First-principles data

Within r²SCAN, Mo$_5$TiV$_2$ (space group I4/mmm) is found to have a formation energy per atom of -0.10 eV per atom.

Within r2SCAN+rVV10, C$_9$H$_{27}$Ge$_4$ (space group R-3) is found to have an average electron effective mass of 0.88 m_e.